{"formula": "ZnMg5Se4Te2", "sg": "P3m1", "xc": "LC-ωPBE", "atomic volume [Å^3/atom]": 27.1}
{"formula": "Mn2CrIr2CuGa2", "sg": "P-4m2, no. 115", "xc": "PBEsol", "remark": "doubtful", "atomic volume [Å^3/atom]": 13.1}
{"formula": "CrH3", "sg": "Pm-3m, no. 221", "xc": "r²SCAN", "atomic volume [Å^3/atom]": 5.3}
{"formula": "BiF3", "sg": "Cmcm, no. 63", "xc": "GW (G0W0@r2SCAN)", "computed minimum direct energy gap [eV]": 7.197, "median of the energy distribution of optical transitions [eV]": 10.51}
{"formula": "Ta6Pt7", "sg": "R-3m, no. 166", "xc": "PBEsol", "C33 [GPa]": 480.2, "C44 [GPa]": 34.16, "VRH Poisson's ratio": 0.359, "longitudinal acoustic velocity (polycrystalline average) [km s⁻¹]": 4.455, "vt (polycrystal) [km s⁻¹]": 2.089, "Debye temperature (elastic) [K]": 276.0}
{"formula": "Hg3HfSe2Br6", "sg": "P21/c", "case": "+2.25% shear strain between [100] and [010]", "xc": "MS1", "computed minimum direct energy gap [eV]": 2.301}
{"formula": "TiMoCo3Pt3", "sg": "P-4m2", "case": "-0.75% biaxial strain in the (001) plane", "xc": "PBEsol", "lattice parameter along the a axis [Å]": 3.709, "cell length c [Å]": 7.642, "crystal density [g/cc]": 14.31, "mean nearest-neighbour (NN) spacing [Å]": 2.611, "shortest Pt nearest-neighbour distance [Å]": 2.598, "maximum first-shell Pt–neighbour separation r_max [Å]": 2.728}
{"formula": "Al4SiO8", "sg": "C2/m, no. 12", "xc": "HSE06", "computed band gap Eg [eV]": 6.67, "measured": "Al4SiO8 (mullite, Pbam): band gap 7.7 eV (single crystal, 2:1-mullite)"}
{"formula": "Pt4S", "sg": "P-42_1c, no. 114", "xc": "LDA", "computed band gap Eg [eV]": 0.00}
{"formula": "Pb2CdO3", "sg": "I4/mmm", "xc": "vdW-DF-C09", "conduction-band effective mass [m_e]": 0.37}
{"formula": "PtI2Br", "sg": "C2/c, no. 15", "case": "+2% biaxial strain parallel to (001), zero out-of-plane strain", "xc": "r2SCAN0", "computed band gap Eg [eV]": 1.88}
{"formula": "tetradymite-type Sb2SeTe2", "case": "biaxially strained by -1% in the (11-20) plane", "xc": "rev-vdW-DF2", "strain-induced change in total energy [meV per atom]": 1.466, "mean in-plane stress (negative in compression) [GPa]": -0.764}
{"formula": "Au6InSb", "sg": "I4/mmm, no. 139", "xc": "LDA", "atomic volume [Å^3/atom]": 18.3}
{"formula": "TaFeB", "sg": "Cmcm, no. 63", "case": "external pressure of 8 GPa", "xc": "HSE06", "computed band gap Eg [eV]": 0.00}
{"formula": "La3Fe2Ge2", "sg": "Immm, no. 71", "xc": "HSE06", "average DOS within approximately ±0.2 eV of the Fermi level [states/eV per atom]": 0.457}
{"formula": "Si-III", "case": "under uniaxial strain of +3.6% in the [001] direction, other dimensions fixed", "xc": "HISS", "strain-induced change in total energy [meV per atom]": 14.62, "tension-positive uniaxial stress [GPa]": 7.137}
{"formula": "Rh2Mg2Sn", "sg": "P-3m1, no. 164", "xc": "LDA (VWN)", "average DOS within approximately ±0.2 eV of the Fermi level [states/eV per atom]": 0.454}
{"formula": "C7H7N5O2S", "sg": "P-1, no. 2", "case": "external pressure of 1.5 GPa", "xc": "r²SCAN", "computed band gap Eg [eV]": 3.84}
{"formula": "ScGe3O6H3", "sg": "R3m, no. 160", "xc": "SCAN", "conduction-band effective mass [m_e]": 0.87}
{"formula": "V4Pd3Pt", "sg": "Fmm2, no. 42", "case": "at the lattice parameters of Ti4Pd3Pt", "xc": "PBEsol", "average DOS within approximately ±0.2 eV of the Fermi level [states/eV per atom]": 1.244, "spin polarization near EF [%]": -17.20, "largest local spin magnetic moment μ_spin [μB]": 0.470}
{"formula": "In3P2Sb", "sg": "I4/mmm, no. 139", "xc": "MACE-MPA-0 (machine-learned potential)", "C44 [GPa]": 16.00, "VRH Poisson's ratio": 0.308, "longitudinal acoustic velocity (polycrystalline average) [km s⁻¹]": 3.983, "vt (polycrystal) [km s⁻¹]": 2.099, "Debye temperature (elastic) [K]": 243.1}
{"formula": "akimotoite (MgSiO3)", "case": "biaxially strained by -3% in the (11-20) plane", "xc": "rigid-ion Morse (force field)", "strain-induced change in total energy [meV per atom]": 18.41, "mean in-plane stress (negative in compression) [GPa]": -11.38}
{"formula": "TiRu2Ni", "sg": "I-4m2, no. 119", "xc": "SevenNet-0 (machine-learned potential)", "compression modulus [GPa]": 216}
{"formula": "Nb2Mn3Al", "sg": "P4/mmm, no. 123", "xc": "PBEsol", "net spin moment [μB/atom]": 0.26}
{"formula": "Nb2Sn3SSe9", "sg": "P3m1", "xc": "PBEsol+DMFT", "largest persistent d-electron local moment in the paramagnet [μB]": 0.274, "largest instantaneous d-electron local moment [μB]": 1.721, "effective mass enhancement": 1.195}
{"formula": "Nb2Fe3Ni", "sg": "R-3m", "case": "spins parallel", "xc": "mBEEF", "average DOS within approximately ±0.2 eV of the Fermi level [states/eV per atom]": 0.722, "spin polarization near EF [%]": -14.71, "largest local spin magnetic moment μ_spin [μB]": 1.787}
{"formula": "VAu3", "sg": "Pm-3m", "case": "on the lattice of VPt3", "xc": "r2SCAN+rVV10", "net spin moment [μB/atom]": 0.91}
{"formula": "HgMg2Te3", "sg": "Imm2, no. 44", "xc": "SG4", "conduction-band effective mass [m_e]": 0.12}
{"formula": "Al4BN4As", "sg": "R3m, no. 160", "xc": "HSE06", "remark": "doubtful: it includes the strain energy of another functional's geometry", "formation energy from the elements [eV per atom]": -0.87}
{"formula": "TaNb2Ni2Al7", "sg": "Cm, no. 8", "case": "biaxially strained by -1% in the (100) plane", "xc": "MACE-MPA-0 (machine-learned potential)", "atomic volume [Å^3/atom]": 14.9}
{"formula": "Hg3Zn4Te7", "sg": "R3m", "case": "R3m order with 43% unlike pairs", "xc": "r²SCAN", "computed band gap Eg [eV]": 0.47}
{"formula": "CaMgCo2Si2", "sg": "P-3m1, no. 164", "case": "external pressure of 9 GPa", "xc": "r²SCAN", "atomic volume [Å^3/atom]": 14.8}